Computed values

cubic HfCoRuIn (#216) / r2SCAN / states at Fermi level with spin-orbit coupling: 0.11 per eV per atom